Computed values

Compound	Case	Functional	Shortest N–Ir bond length between adsorbate and surface [Å]	r_max(N–H), adsorbate-internal bonds [Å]
NH3_ad on the iridium (111) facet already bearing Cp ligands at a surface density of 1.2 nm⁻²	lateral cell area: 1.61 nm²	rev-vdW-DF2	2.15	1.03